Computed values

According to PBEsol+D3, ordered Na$_{0.5}$Li$_{0.5}$O (Cm) (remark: doubtful: the cell and its end members may not have kept one structure) has an energy of mixing from LiO and NaO in the C2/m structure of -2.531 meV/atom.